Computed values

At the PBEsol level, SnPd2Se3 [P-3m1] (remark: without LO-TO splitting) shows a highest optical phonon frequency at Γ of 225 1/cm.

According to PBEsol, Ga2Nb3Ti [Cmmm] (remark: without LO-TO splitting) has a highest optical phonon frequency at Γ of 287 1/cm.